Calculated properties

Compound  Case  Method  Remark  Result
α-cristobalite SiO2(101) surface with 4.9 single silanol groups per nm²  band of the O-H stretch of weakly hydrogen-bonded OH bonded to Si (the higher in wavenumber of 2 such; 2 modes per cell) at the reacting site after the step O-H* + HfBr4 → O-HfBr3* + HBr, cell area 1.6 nm²  PBEsol  such values missed their lab check in r2SCAN+rVV10; the product may have lower forms  intensity-weighted centroid of the harmonic frequencies 3579 cm-1
Si(100)-(2×1), with one OH and one H on each dimer, and every OH on the same side of the row  band of the antisymmetric deformation of CH3 bonded to Si (6 modes per cell) at the reacting site after the step O-H* + SiMe3(NMe2) → O-SiMe3* + HNMe2, 1.2 nm² cell  r2SCAN+rVV10  the product may have lower forms  intensity-weighted centroid of the harmonic frequencies 1445 cm-1; harmonic wavenumber after deuteration (H → D) 1043 cm-1